Within HSE06 hybrid DFT, PtFe2CoNi (space group P4mm) is found to have an electronic DOS in a window of about ±0.2 eV centered on the Fermi energy of 0.324 states/eV per atom, a spin polarisation of the electronic states near the Fermi level of -29.18 % and a largest atomic spin magnetic moment of 3.437 μ_B.
FeCo3B4 (space group Pm) (-0.75% uniaxial strain along [010]) was studied in GGA-PBEsol, where its electronic DOS in a window of about ±0.2 eV centered on the Fermi energy equals 0.538 states/eV per atom, its spin polarisation of the electronic states near the Fermi level equals -43.47 %, its largest atomic spin magnetic moment equals 0.832 μ_B, its strain energy Es equals 0.410 meV atom⁻¹ and its uniaxial normal stress (compression negative) equals -2.465 GPa.
Ti4W5 (space group P-3m1) was studied in r2SCAN meta-GGA, where its electronic DOS in a window of about ±0.2 eV centered on the Fermi energy equals 1.176 states/eV per atom.
Within GGA-PBEsol, Rh₂Mn₂Ba₂As₃P (space group C2, No. 5) (at 4.5 GPa) is found to have an electronic DOS in a window of about ±0.2 eV centered on the Fermi energy of 0.537 states/eV per atom.
Cu₃Li (space group Pm3̄m, No. 221) (on the lattice of AuCu3) was studied in HSE06 hybrid DFT, where its electronic DOS in a window of about ±0.2 eV centered on the Fermi energy equals 0.293 states/eV per atom.
MoSeTe (space group P3m1, No. 156) (on the lattice of MnSeTe) was studied in rVV10, where its electronic DOS in a window of about ±0.2 eV centered on the Fermi energy equals 0.656 states/eV per atom, its Fermi-surface average of vF equals 1.722 10⁵ m/s, its Hill-averaged shear modulus GH equals 31.43 GPa, its Young's modulus E in the Hill approximation equals 79.13 GPa, its elastic stiffness coefficient c11 equals 95.62 GPa and its elastic stiffness coefficient c12 equals 24.31 GPa.
Within rMS-RPBEl, Ag5Cu2 (space group I4/mmm) is found to have an electronic DOS in a window of about ±0.2 eV centered on the Fermi energy of 0.283 states/eV per atom.
Within SCAN+rVV10, MnCrNb₂ (space group Fm3̄m, No. 225) is found to have an electronic DOS in a window of about ±0.2 eV centered on the Fermi energy of 0.818 states/eV per atom and a Fermi-surface average of vF of 4.152 10⁵ m/s.
PtZrSe₃Te (space group Cm, No. 8) (at 1.5 GPa) was studied in vdW-DF-C09, where its electronic DOS in a window of about ±0.2 eV centered on the Fermi energy equals 0.253 states/eV per atom.
Within GGA-PBEsol, Sc₃As₂Te (space group P3̄m1, No. 164) is found to have an electronic DOS in a window of about ±0.2 eV centered on the Fermi energy of 0.273 states/eV per atom, a Hill-averaged shear modulus GH of 53.86 GPa, a Young's modulus E in the Hill approximation of 133.1 GPa, an elastic stiffness coefficient c11 of 153.0 GPa, an elastic stiffness coefficient c12 of 43.70 GPa and an elastic stiffness coefficient c13 of 56.62 GPa.
Within OFR2, AgYSi (space group P6₃/mmc, No. 194) is found to have an electronic DOS in a window of about ±0.2 eV centered on the Fermi energy of 0.356 states/eV per atom.
Within r2SCAN meta-GGA, AlTlRh₄Sc₂ (space group P4/mmm, No. 123) is found to have an electronic DOS in a window of about ±0.2 eV centered on the Fermi energy of 0.210 states/eV per atom, a Hill-averaged shear modulus GH of 79.63 GPa, a Young's modulus E in the Hill approximation of 206.4 GPa, an elastic stiffness coefficient c11 of 274.2 GPa, an elastic stiffness coefficient c12 of 100.8 GPa and an elastic stiffness coefficient c13 of 132.9 GPa.